Computed values

NiMoCl6 in R-3, No. 148 was studied in r2SCAN, where its ΔH_f equals -1.0 eV atom⁻¹.
CsK3S2 in Fmmm, No. 69 was studied in PBEsol, where its ΔH_f equals -1.1 eV atom⁻¹.
Within LAK, TeAsBr in C2/m, No. 12 (remark: doubtful: it includes the strain energy of another functional's geometry) is found to have a ΔH_f of -0.2 eV atom⁻¹.
Within revTPSS, BaP3 in P21/c, No. 14 is found to have a ΔH_f of -0.8 eV atom⁻¹.
Pb2GeMgTe4 in Cmmm, No. 65 was studied in PBEsol, where its ΔH_f equals -0.3 eV atom⁻¹.
Within RPA@r2SCAN, HfRhPtZn in I-4m2, No. 119 is found to have a ΔH_f of -0.9 eV atom⁻¹.
Cd2Mn2SSe3 in P1, No. 1 was studied in PBEsol, where its ΔH_f equals -0.4 eV atom⁻¹.
Within LDA, ScAl2B6 in P6/mmm, No. 191 is found to have a ΔH_f of -0.4 eV atom⁻¹.